First-principles data

CsKPbF6 in P3m1, trigonal, under biaxial strain of -3% in the (0001) plane, other dimensions fixed / PBEsol+D3 / mean in-plane normal stress in the tension-positive convention: -2.376 GPa
MgHfRh4Zn2 in P4/mmm, tetragonal / r²SCAN / ΔE_f: -0.72 eV atom⁻¹
ordered CsK0.5Rb0.5AuP in Pm, monoclinic / LDA / atomic volume: 29.6 Å^3/atom
3R-AgAlO2, biaxially strained by +1.6% in the (10-10) plane / r²SCAN / low-frequency dielectric constant: 10.3